*RhCl(CO)2 → *Rh(CO)2 + *Cl on Rh(111) predosed with chlorine to 3.0 atoms nm⁻², 1.01 nm² surface supercell
functional: optB88-vdW//rev-vdW-DF2
remark: the same calculation in rev-vdW-DF2 missed its lab check on clean surfaces' barriers
intrinsic activation energy of the surface step, from the adsorbed reactant: 0.44 eV
TS energy vs. gas-phase reactant: -3.00 eV
transition-state energy relative to that on the clean surface, both referenced to the gas phase: 0.30 eV

the reaction CH3C(C)CHC* → CH2C(C)CHC* + H* on Ru(0001)
functional: r2SCAN+rVV10//rev-vdW-DF2
remark: the same calculation in rev-vdW-DF2 missed its lab check
intrinsic activation energy of the surface step, from the adsorbed reactant: 0.72 eV

the reaction Si2* → 2 Si* on Al-terminated Al3Ta(110)
functional: optB88-vdW//rev-vdW-DF2
remark: the same calculation in rev-vdW-DF2 missed its lab check
intrinsic activation energy of the surface step, from the adsorbed reactant: 0.72 eV

the reaction SiH2N(C(CH3)(NCH(CH3)2))(CH(CH3)2)* → SiHN(C(CH3)(NCH(CH3)2))(CH(CH3)2)* + H* on Co/Si-terminated CoSi2(110)
functional: RPBE//rev-vdW-DF2
intrinsic activation energy of the surface step, from the adsorbed reactant: 0.15 eV

the reaction SiH2OC(CH3)(CHC(CH3)(O))* → SiHOC(CH3)(CHC(CH3)(O))* + H* on Mo(110)
functional: r2SCAN+rVV10//rev-vdW-DF2
remark: the same calculation in rev-vdW-DF2 missed its lab check
intrinsic activation energy of the surface step, from the adsorbed reactant: 0.01 eV

reaction IrO(MeCp)* → Ir(MeCp)* + O* on Ir(111)
functional: RPBE//rev-vdW-DF2
intrinsic activation energy of the surface step, from the adsorbed reactant: 0.05 eV

loss of one H atom from adsorbed 2,4-pentanedionate to give CH3C(O)CHC(CH2)O(a) and H(a) on Cu(111), acac: acetylacetonate
functional: optB88-vdW//rev-vdW-DF2
remark: the same calculation in rev-vdW-DF2 missed its lab check
intrinsic activation energy of the surface step, from the adsorbed reactant: 1.29 eV

COOH(a) → CO2(a) + H(a) on the Si-terminated (110) face of Mo3Si
functional: r2SCAN+rVV10//rev-vdW-DF2
remark: the same calculation in rev-vdW-DF2 missed its lab check
intrinsic activation energy of the surface step, from the adsorbed reactant: 0.93 eV

decomposition of chemisorbed or physisorbed Al(CH3)3Cl to surface-bound Al(CH3)3 and Cl on Al/Rh-terminated RhAl(110)
functional: optB88-vdW//rev-vdW-DF2
remark: the same calculation in rev-vdW-DF2 missed its lab check; a pose with a barely broken bond is lower
intrinsic activation energy of the surface step, from the adsorbed reactant: 0.14 eV

the reaction AlH(CH3)2F* → AlH(CH3)F* + CH3* on Al-terminated Al3Ti(110)
functional: rev-vdW-DF2
remark: this method missed its lab check
intrinsic activation energy of the surface step, from the adsorbed reactant: 0.22 eV

reaction Ti(Cp)* → Ti(cyclo[CCHCHCHCH])* + H* on Si-terminated C54-TiSi2(111)
functional: r2SCAN+rVV10//rev-vdW-DF2
remark: the same calculation in rev-vdW-DF2 missed its lab check; the barrier may be too low, as DFT didn't follow the whole path
intrinsic activation energy of the surface step, from the adsorbed reactant: 1.97 eV

surface decomposition of AlHCl* to AlCl* + H* on the Al termination of θ-CuAl2(001)
functional: RPBE//rev-vdW-DF2
intrinsic activation energy of the surface step, from the adsorbed reactant: 0.59 eV

decomposition of chemisorbed or physisorbed IrI2 to surface-bound IrI and I on Al/Ir-terminated IrAl(110)
functional: RPBE//rev-vdW-DF2
intrinsic activation energy of the surface step, from the adsorbed reactant: 0.67 eV

O loss from adsorbed MoO(NH)Cl2 to give Mo(NH)Cl2* and O* on β-Mo2N(001) with Mo/N termination
functional: RPBE//rev-vdW-DF2
remark: the program warned about an electronic state
intrinsic activation energy of the surface step, from the adsorbed reactant: 1.62 eV

the reaction SiClOH* → SiOH* + Cl* on Si-terminated hexagonal MoSi2(10-11)
functional: RPBE//rev-vdW-DF2
intrinsic activation energy of the surface step, from the adsorbed reactant: 0.36 eV